Simulation summary

With ωB97M-V//ωB97X-D3(BJ), we obtain for the gas-phase reaction e + CH₂FCH₂ → CH₂FCH + H⁺ + 2e (parent molecule: 2-fluoroethyl radical) (remark: not checked against measurements; a ground state's spin is unsure) a thermochemical threshold energy at 0 K of 18.10 eV.

Calculations on TaN (tantalum nitride) in #187 (WC-type crystal, [0001] compressive loading, cell otherwise free to relax) with DFT (r2SCAN) yield a true compressive stress (at 12% compressive strain) of 133.2 GPa, a true compressive stress (at 14% compressive strain) of 163.4 GPa, a true compressive stress (at 16% compressive strain) of 196.2 GPa, a true compressive stress (at 18% compressive strain) of 231.3 GPa and a true compressive stress (at 20% compressive strain) of 269.8 GPa.

With r2SCAN on r2SCAN+rVV10 geometries, we obtain for an antipolar Pbca ZrO₂ (001) slab in vacuum (6 cation layers) (indices referred to a 10.1 × 5.3 × 5.1 Å cell, in-plane lattice parameters optimized, as-cut areas used, clean surfaces) (remark: not checked against measurements) a surface energy (mean of both faces) of 1.78 J/m2, an energy relative to the bulk monoclinic (P21/c) phase of 531.2 meV per cation, an energy of the crystal that it was cut from relative to the bulk monoclinic (P21/c) phase of 39.8 meV per cation and a magnitude of the difference between its faces' vacuum levels of 0.00 eV.

With r2SCAN+rVV10, we obtain for La/Ta co-doped tetragonal Hf₀.₅Zr₀.₅O₂ (P42/nmc) with 3.12% La and 3.12% Ta on the cation sites (zero external stress, random alloy modelled by one Hf₁₅Zr₁₅LaTaO₆₄ SQS) a volume per cation site of 33.65 Å³.

With PW6B95-D3(BJ)//ωB97X-D3(BJ), we obtain for the gas-phase reaction MoO2Br2 + SiF(OH)(OSiH3)2 → MoO2(OSiF(OSiH3)2)Br + HBr (second reactant: a molecular model of a silanol beside a fluoride; surface modeled: silica) (remark: not checked against measurements) a reaction enthalpy at 298 K of 5.6 kJ/mol.

With r2SCAN+rVV10//rev-vdW-DF2, we obtain for CH2CCCCH adsorbed on Co/Si-terminated CoSi2(110) (remark: the same calculation in rev-vdW-DF2 missed its lab check) a formation energy (against CH4(g) and H2(g)) of 6.83 eV.

Calculations on the vapor-phase conversion of Pt(CH₃)₂(CO)₂ into PtH₂(CH₃)₂(CO)₂ via H₂ oxidative addition with r2SCAN-D4//ωB97X-D3(BJ) (remark: the same calculation in ωB97M-V missed its lab check on transition metals' reaction enthalpies) yield a reaction enthalpy at 298 K of 61.8 kJ/mol.

Calculations on a (201)-oriented surface of RuAl intermetallic in #221 (unreconstructed, vicinal to Al-ended (100), second lowest-energy edge termination in PBEsol at midway chemical potentials, whose least coordinated atom is Al with 8 neighbours, with 0.5 fewer Al atoms per period than the crystal and its terraces would have) with r2SCAN+rVV10 on rescaled PBEsol geometries (remark: not checked against measurements) yield a work function of 4.36 eV.

Calculations on substitutional C on the O site in the Ti₃AlC(001)/m-HfO₂(001)/Ti₃AlC(001) metal–insulator–metal stack (1.5 Å from the terminating plane of the electrode at interface 1, local bonding 2 Hf + 1 Ti, density per area 7.5×10¹³ cm⁻²) with LAK (remark: one site in one model; the defect moves or rebonds away from this site) yield a number of Bader electrons that the electrode gains from the defect of -1.29 and a Bader charge of the C atom of -2.39 e.

With ωB97M-V//ωB97X-D3(BJ), we obtain for gaseous SnF(NH2)3 (name: triamidofluorotin) a change in the cation's energy on relaxing from the neutral's geometry of -1.15 eV.

With ωB97M-V/SMD//B3LYP-D4, we obtain for Si-Ge bond oxidation in an aqueous medium with H₂O₂ as the oxidizing agent (SiGe represented by a SiH₂(GeH₃)-GeH₃ cluster) (extra explicit H2O: 3, etchant: 1 M, path: alternative to the lowest found, mechanism: one-step oxidation) (remark: this method missed its lab check; ωB97M-V's barriers for Ge and SiGe are far above those from measured etch rates) a Gibbs energy barrier at 25 °C (largest rise from the reactants or any minimum reached first) of 135.3 kJ/mol.

With r2SCAN+rVV10//rev-vdW-DF2, we obtain for the reaction Rh(acac)(cod)* → Rh(cyclo[CH2CH2CHCHCH2CHCHCH])(acac)* + H* on Rh(111) precovered with 10.2 Si per nm² (1.57 nm² cell, acac: acetylacetonate, cod: 1,5-cyclooctadiene) (remark: the same calculation in rev-vdW-DF2 missed its lab check on clean surfaces' barriers; a bond is so stretched that an adsorbate may be little more than its pieces; an adsorbed state may be short-lived; the barrier may be far too high, as the path may not begin at the reactant's lowest pose; the surface itself rearranges; only an estimate, as no saddle converged; the slab's lower magnetic state isn't used) an activation barrier from the adsorbed reactant of 1.35 eV.

With harmonic transition-state theory on RPBE//rev-vdW-DF2, we obtain for *MoO₂Cl₂ → *MoO₂Cl + *Cl on Mo₃Si(110) (Si-terminated) (remark: it probably has a faster way to split) a log10 of the forward rate constant in s⁻¹ (200 °C) of 12.9, a log10 of the forward rate constant in s⁻¹ (300 °C) of 12.9, a log10 of the forward rate constant in s⁻¹ (400 °C) of 12.9, a log10 of the backward rate constant in s⁻¹ (300 °C, per site at unit coverages) of 7.0 and a log10 of the reaction probability per collision from the gas (300 °C) of 0.0.

Calculations on a surface C atom (bonded to 3 H, and to W of the adsorbate; 1.2 Å above the adsorbate-free surface's top heavy atom) beside reacted WF6 (split into CH3F5W (with CH3 from the slab, with no bond to the surface) and F (on Si)) on α-cristobalite SiO2(101) with 4.9 Si-CH3 per nm² (coverage 0.61 per nm²) with PBEsol ΔSCF on r2SCAN+rVV10 geometries (remark: its lab check passed, but had no case like this; other products may be lower) yield a core-level C 1s binding energy (from the vacuum level of the adsorbate-free surface, calibrated to one measured line) of 289.48 eV.

With hybrid DFT (HSE06), we obtain for N in an interstitial position paired with a substitutional P impurity at the Si site in 4H-SiC (4H polytype, charge +1, spin 1/2, on the quasi-cubic site of Si, about C1 symmetry, nucleus: P with 4 C at 1.73 to 1.82 Å, part of the defect, 1.73 Å from the atom with the most spin) a net spin on the atom (in its Voronoi cell) of 0.013 electrons, a net s spin on the atom (in its PAW sphere) of -0.004 electrons, a net p spin on the atom (in its PAW sphere) of -0.017 electrons and a net d spin on the atom (in its PAW sphere) of 0.024 electrons.

Calculations on a parallel bilayer of CdI2-type CaCl2 on InSe sliding from AbbA BcA to AbbA CaB stacking (stacking sequence read from the bottom up, capital letters denote anions, lattice-matched by strain) with DFT (LDA) (remark: not checked against measurements) yield a peak interlayer shear stress (out of AbbA CaB stacking) of 336 MPa.

Calculations on an O atom (bonded to 2 In and 1 Ga at 1.85 to 2.22 Å) in amorphous In-Ga oxide (In:Ga = 1:2) (defect-free, quenched sample 2) with DFT (r2SCAN) (remark: such values missed their lab check; a learned potential made the glass) yield a quadrupole coupling C_Q of ¹⁷O of 5.89 MHz and a field-gradient asymmetry η of 0.26.

Calculations on W in an interstitial position in B₄C in #8 with r2SCAN with HSE06 band edges (remark: a lower state may be missing; spin-orbit coupling matters here, and is left out; less sure for a partly filled d or f shell; a charge may not be stable; the host's gap may be too narrow) yield a transition level above valence band (+2/+1) of 1.64 eV, a transition level below conduction band (+2/+1) of 2.16 eV, a transition level above valence band (+1/0) of 1.68 eV, a transition level below conduction band (+1/0) of 2.12 eV, a transition level above valence band (-2/-3) of 3.74 eV and a transition level below conduction band (-2/-3) of 0.06 eV.

With a collision-limit estimate on PBE0-D3(BJ) with Lindemann falloff, we obtain for the gas-phase reaction Zr(N(CH3)2)3Cp → Zr(N(CH3)2)3 + Cp (remark: not checked against measurements) a log10 of an upper bound on the rate constant in s⁻¹ (300 °C, in 100 Pa of N2) of -15.3.

Calculations on PhSH adsorbed on Mo(110), with half a layer of O in threefold hollows (2×1) (undissociated, 0.89 molecules/nm²) with rev-vdW-DF2 (remark: not checked against measurements) yield an adsorption energy (negative if bound) of -1.23 eV.

With HSE06 on r2SCAN geometries, we obtain for an O atom (bonded to 2 In and 1 Ga; 2.86 Å from the defect) at an O vacancy (charge 0; the missing O was bonded to 2 In, 1 Ga and 1 Zn; nearest metals Ga at 1.7 Å, In at 2.0 Å, In at 2.2 Å, Zn at 2.2 Å and Zn at 3.1 Å) in a-In–Ga–Zn–O with cation ratio In:Ga:Zn = 2:1:1 (remark: such values missed their lab check; a learned potential made the glass; it may ionize in a larger cell) a quadrupole coupling C_Q of ¹⁷O of 3.38 MHz.

With RPBE//rev-vdW-DF2, we obtain for the dissociation of adsorbed SiI₃N(CH₃)₂ into adsorbed N(CH₃)₂ and SiI₃ on the Si-terminated (112) surface of tetragonal WSi₂ (remark: only an estimate, as no saddle converged; further bonds break past the saddle) an energy of the transition state relative to the gas-phase reactant of 0.70 eV.

With scalar-relativistic CCSD(T), we obtain for a pair of neutral Y and I atoms in vacuum (lowest-energy state found, classical scattering from the repulsive branch, as a function of c.m. collision energy) (remark: not checked against measurements; less sure, as one determinant describes the pair poorly) a momentum-transfer cross section (at 100 eV) of 5.93 Å², a momentum-transfer cross section (at 300 eV) of 3.58 Å², a momentum-transfer cross section (at 1000 eV) of 1.91 Å² and a momentum-transfer cross section (at 3000 eV) of 1.01 Å².

Calculations on the gas-phase ion-pair formation e⁻ + Si(nPr)(OMe)3 → Si(nPr)(OMe)2⁺ + OCH3⁻ + e⁻ with ωB97M-V//ωB97X-D3(BJ) (remark: not checked against measurements) yield a thermochemical threshold energy at 0 K of 9.43 eV.

Calculations on an O atom (neighbours In at 2.10 Å (which has 6 O), In at 2.18 Å (5 O), In at 2.20 Å (6 O), In at 2.22 Å (6 O)) in amorphous indium zinc oxide with an atomic In:Zn ratio of 1:1 (quenched structure 1, no defects) with DFT (r2SCAN) (remark: not checked against measurements; a learned potential made the glass) yield an initial-state O 1s binding-energy shift (relative to its element's mean in the defect-free film) of -0.05 eV.

Calculations on the ligand transfer F* + HI → I* + HF, which hands I to a top Zr atom (originally bonded to 6 F) on β-ZrF₄ (100) facet (surface area of 1.54 nm² per cell) with HSE06-D3(BJ)//r2SCAN+rVV10 (remark: not checked against measurements) yield an adsorption energy before reaction (negative if bound) of -0.59 eV, a reaction energy (from the separated reactants to the separated products) of 0.22 eV, a reaction energy (from the separated reactants to the adsorbed products, before desorption) of -0.16 eV and a desorption energy of the gaseous product of 0.38 eV.

Calculations on a surface Ni atom (bonded to 6 Al and 3 Ni, and to N of the adsorbate; 0.1 Å below the adsorbate-free surface's top heavy atom) beside intact adsorbed N2O on bare, unpassivated (110) NiAl (1.08 nm⁻² coverage) with r2SCAN+rVV10 (remark: at best metastable, as a reacted form is lower) yield a shortest bond length Ni-Al of 2.36 Å, a longest bond length Ni-Al of 2.73 Å, a shortest bond length Ni-Ni of 2.72 Å, a longest bond length Ni-Ni of 2.82 Å and a bond length Ni-N (to the adsorbate) of 1.92 Å.

With rev-vdW-DF2, we obtain for an ordered monolayer of the thiol C12H10S (R-SH → RS* + ½ H2, R = biphenyl-4-yl) on bare W(110) (3.54 molecules per nm², 1 per cell) (remark: this kind of calculation missed its lab check; such changes were mostly too negative) a change in work function on coating of -1.48 eV.

Calculations on the reaction Rh(CO)₂(NO)(g) + e⁻ → Rh(CO)₂⁻(g) + NO⁺(g) + e⁻ with CCSD(T)//ωB97X-D3(BJ) (remark: not checked against measurements; some of this molecule's thresholds have a large triples correction) yield a thermochemical threshold energy at 0 K of 9.07 eV.

With a collision-limit estimate on ωB97M-V//PBE0-D3(BJ), we obtain for the gas-phase reaction TiCl(OiPr)3 → TiCl(OiPr)2 + OiPr (remark: not checked against measurements; unsure, as CCSD(T) disagrees) a log10 of an upper bound on the high-pressure rate constant in s⁻¹ (200 °C) of -22.6, a log10 of an upper bound on the high-pressure rate constant in s⁻¹ (300 °C) of -15.1 and a log10 of an upper bound on the high-pressure rate constant in s⁻¹ (400 °C) of -9.8.

With transition-state theory with Eckart tunneling on ωB97M-V//ωB97X-D3(BJ), we obtain for the gas-phase protolysis InCp + HCOOH → In(HCOO) + CpH (remark: this method missed its lab check on rates) a log10 of the rate constant in cm³ molecule⁻¹ s⁻¹ (100 °C, high-pressure limit) of -20.7, a log10 of the rate constant in cm³ molecule⁻¹ s⁻¹ (200 °C, high-pressure limit) of -19.4, a log10 of the rate constant in cm³ molecule⁻¹ s⁻¹ (300 °C, high-pressure limit) of -18.4 and a log10 of the rate constant in cm³ molecule⁻¹ s⁻¹ (400 °C, high-pressure limit) of -17.7.

Calculations on the reaction O-H* + RuCp2 → O-Ru(C5H5)* + CpH (RuCp2 = bis(cyclopentadienyl)ruthenium) on TiN(111) with θ(O) = 1 at the next N sites and θ(H) = 1/3 on top of the O (A = 0.93 nm² per cell) with optB88-vdW//r2SCAN+rVV10 (remark: r2SCAN+rVV10 missed its lab check on barriers; the path was followed in a higher electronic state) yield an activation barrier (from the adsorbed state) of 2.17 eV and a transition-state energy (relative to the separated reactants) of 1.16 eV.